DFT results

(100)-oriented ordered InSe0.5S0.5 surface [No. 31], thickness t = 6.1 Å | DFT-PBEsol | surface energy: 0.59 J/m²
Ti-V-Co-Sn compound TiV3Co8Sn4 [No. 221] | DFT-PBEsol (remark: doubtful) | formation energy: -0.20 eV per atom